## ordered In0.5Al0.5N in Pmn21, #31, neutral V_In defect (site 2 of 2), 32-atom simulation cell
DD-RSH-CAM results
theoretical widest gap near the Fermi level: 0.783 eV
theoretical gap between filled and empty levels: 0.783 eV
net spin moment of the cell: 3 μB
largest spin moment on one atom: 0.673 μB
observed: In0.5Al0.5N (alloy, wurtzite, P63mc): optical gap 2.56 eV (film, sputtered on sapphire, degenerate n-type 10^20-10^21 cm-3, Burstein-Moss shifted)

## Bi2CdCa2(100) surface in Cmc21, #36, 7.1 Å thin film
DFT-PBEsol results
electron affinity: 3.81 eV